{"formula": "tetragonal Na2MgTiS4", "sg": "I-4", "xc": "r²SCAN", "average volume per atom [Å3/atom]": 25.0}
{"formula": "monoclinic Tl2Se3", "sg": "C2/c", "xc": "r2SCAN+rVV10", "average volume per atom [Å3/atom]": 27.6}
{"formula": "hexagonal PtIn", "sg": "P6/mmm", "xc": "r2SCAN+rVV10", "average volume per atom [Å3/atom]": 20.3}
{"formula": "orthorhombic CsBr3", "sg": "Pnma", "case": "no spin", "xc": "r2SCAN+rVV10", "average volume per atom [Å3/atom]": 37.9}